First-principles data

| Compound | System | Functional | Remark | Result |
|---|---|---|---|---|
| clean anatase TiO2(101) with adsorbed SiH3 | molecular adsorption, coverage 0.86 nm⁻² | r2SCAN+rVV10 | not checked against measurements; a self-trapped state could be lower; the gap nearly closes, so it's sensitive to the cell and method | adsorbate binding energy E_b (more negative = stronger binding) -2.63 eV |
| C2H4 adsorbed on Ir(111)-(2×2)-O with 0.25 ML O in fcc hollows | molecular adsorption, coverage 0.98 nm⁻² | vdW-DF2 | not checked against measurements | adsorbate binding energy E_b (more negative = stronger binding) -0.60 eV |
| AlMe2(OiPr) adsorbed on bare Si0.5Ge0.5(100), with buckled dimers (p(2×2)) | molecular adsorption, coverage 0.82 nm⁻² | ωB97M-V//r2SCAN+rVV10 | the same calculation in r2SCAN+rVV10 missed its lab check; one random arrangement of the alloy; counts from the monomer, though the vapour can be largely dimers; at best metastable, as a reacted form is lower in r2SCAN+rVV10 | adsorbate binding energy E_b (more negative = stronger binding) -2.81 eV |
| SiCl3N(CH3)2 adsorbed on the Si-terminated (10-11) surface of hexagonal MoSi2 | - | rev-vdW-DF2 | this method missed its lab check | adsorption energy ΔE_ads (exothermic negative) -0.66 eV; formation energy referenced to gas-phase CH4, NH3, SiH4, HCl and H2 -1.75 eV |
| CF4 adsorbate on a clean Cu2O(111) substrate | molecular adsorption, coverage 0.81 nm⁻² | rev-vdW-DF2//r2SCAN+rVV10 | not checked against measurements; the surface is metastable, as it has a lower form | adsorbate binding energy E_b (more negative = stronger binding) -0.14 eV |
| CoCp(CO)2 adsorbed on amorphous Al2O3 with 7.2 F per nm² | molecular adsorption, coverage 0.90 nm⁻² | HSE06-D3//r2SCAN+rVV10 | not checked against measurements; one small patch, and a learned potential made the glass; the surface is metastable, as it has a lower form; a bond of the surface opens | adsorbate binding energy E_b (more negative = stronger binding) -1.27 eV |
| TiCl4 adsorbed on Si-terminated C54-TiSi2(111) | - | RPBE//rev-vdW-DF2 | the same calculation in rev-vdW-DF2 missed its lab check | adsorption energy ΔE_ads (exothermic negative) 0.67 eV; formation energy E_f with respect to solid titanium and gaseous HCl and H2 -3.99 eV |
| Hf(NMe2)4 adsorbed on bare bixbyite In2O3(111) | coverage 0.56 per nm², intact | ωB97M-V//r2SCAN+rVV10 | not checked against measurements | adsorbate binding energy E_b (more negative = stronger binding) -3.50 eV |
| Zr(NMe2)4 adsorbed on hydroxylated monoclinic HfO2(-111), with 2.3 terminal OH and 2.3 bridging OH per nm² | coverage 0.76 per nm², intact | HSE06-D3//r2SCAN+rVV10 | not checked against measurements; at best metastable, as a reacted form is lower in r2SCAN+rVV10 | adsorbate binding energy E_b (more negative = stronger binding) -3.23 eV |
| AlCl3 adsorbed on bare α-quartz SiO2(0001), closed by siloxane bridges | coverage 0.70 per nm², intact | HSE06-D3//r2SCAN+rVV10 | not checked against measurements; counts from the monomer, though the vapour can be largely dimers | adsorbate binding energy E_b (more negative = stronger binding) -0.84 eV |
| C2H6 on N/Ti-terminated TiN(100) | - | optB88-vdW//rev-vdW-DF2 | the same calculation in rev-vdW-DF2 missed its lab check | adsorption energy ΔE_ads (exothermic negative) -0.33 eV; E_f (vs. CH4(g), H2(g)) 0.38 eV |
| surface-bound SiBr2Cl2 on silicon-terminated TaSi2(10-12) | - | optB88-vdW//rev-vdW-DF2 | the same calculation in rev-vdW-DF2 missed its lab check | adsorption energy ΔE_ads (exothermic negative) -0.59 eV; formation energy with HCl(g), SiH4(g), HBr(g) and H2(g) as reference species -3.76 eV |
| atomic F on adsorbate-free rutile GeO2(110) | adsorbate density 0.93 nm^-2 | RPBE-D3//r2SCAN+rVV10 | not checked against measurements; a self-trapped state could be lower; the gap nearly closes, so it's sensitive to the cell and method; depends on the slab's thickness | adsorbate binding energy E_b (more negative = stronger binding) -2.35 eV; adsorption energy relative to ½ F2 -1.37 eV |
| BCl3 adsorbed on Mo(110) | - | optB88-vdW//rev-vdW-DF2 | the same calculation in rev-vdW-DF2 missed its lab check | adsorption energy ΔE_ads (exothermic negative) -2.10 eV; formation energy referenced to gas-phase HCl, BH3 and H2 -4.52 eV |
| Ta(NtBu)(NEt2)3 adsorbed on 4H-SiC(0001), with one OH on each top Si atom | molecular adsorption, coverage 0.56 nm⁻² | HSE06-D3//r2SCAN+rVV10 | not checked against measurements; an idealized termination | adsorbate binding energy E_b (more negative = stronger binding) -1.00 eV |
| MeNH2 adsorbed on bare W(110) | coverage 0.88 per nm², intact | rev-vdW-DF2 | the same calculation in r2SCAN+rVV10 missed its lab check | adsorbate binding energy E_b (more negative = stronger binding) -1.39 eV |
| AlCl3 adsorbed on bare Au(111) | coverage 0.86 per nm², intact | vdW-DF2 | the same calculation in r2SCAN+rVV10 missed its lab check; the real surface's reconstruction is left out; counts from the monomer, though the vapour can be largely dimers | adsorbate binding energy E_b (more negative = stronger binding) -0.73 eV |
| F* on clean Rh(111) | adsorbate density 1.01 nm^-2 | vdW-DF2 | the same calculation in r2SCAN+rVV10 missed its lab check | adsorbate binding energy E_b (more negative = stronger binding) -3.57 eV; adsorption energy relative to ½ F2 -2.66 eV |
| CH3C(CH2)CH3 on Al/Ni-terminated NiAl(110) | - | optB88-vdW//rev-vdW-DF2 | the same calculation in rev-vdW-DF2 missed its lab check | adsorption energy ΔE_ads (exothermic negative) -0.57 eV; E_f (vs. CH4(g), H2(g)) 2.70 eV |
| BuSH adsorbed on amorphous Si3N4 with 4.3 NH2 and 4.3 NH per nm² | molecular adsorption, coverage 0.86 nm⁻² | ωB97M-V//r2SCAN+rVV10 | not checked against measurements; one small patch, and a learned potential made the glass; the surface is metastable, as it has a lower form | adsorbate binding energy E_b (more negative = stronger binding) -0.77 eV |
| MeNH2 adsorbed on bare Si(100), with buckled dimers (p(2×2)) | coverage 0.85 per nm², intact | RPA+rSE@PBEsol//r2SCAN+rVV10 | the same calculation in CCSD(T)-corrected RPA+rSE missed its lab check | adsorbate binding energy E_b (more negative = stronger binding) -1.82 eV |
| ZrCl4 adsorbed on Si-terminated ZrSi2(021) (axes c < a < b) | - | r2SCAN+rVV10//rev-vdW-DF2 | the same calculation in rev-vdW-DF2 missed its lab check | adsorption energy ΔE_ads (exothermic negative) -1.64 eV; formation energy E_f with respect to solid zirconium and gaseous HCl and H2 -7.47 eV |
| O2/Ni(111), clean surface | molecular adsorption, coverage 1.20 nm⁻² | rev-vdW-DF2 | the same calculation in r2SCAN+rVV10 missed its lab check; at best metastable, as a reacted form is lower in r2SCAN+rVV10 | adsorbate binding energy E_b (more negative = stronger binding) -1.67 eV |
| AlCl2F on Al/Rh-terminated RhAl(110) | - | optB88-vdW//rev-vdW-DF2 | the same calculation in rev-vdW-DF2 missed its lab check; some starts fell apart, so it may be short-lived | adsorption energy ΔE_ads (exothermic negative) -2.07 eV; ΔE_form (ref. Al(s), HCl(g), HF(g), H2(g)) -5.62 eV |